Formula, Space group, Theory, Density [g/cm³], Average nearest-neighbor distance ⟨dNN⟩ [Å], Cell parameter a [Å], Lattice parameter b [Å], Cell parameter along the c axis [Å], Average distance from the Pd site to its 7 nearest neighbors [Å]
Zr2Ru3PdSi2Ge, Amm2, r2SCAN, 8.598, 2.524, 3.872, 10.81, 6.652, 2.697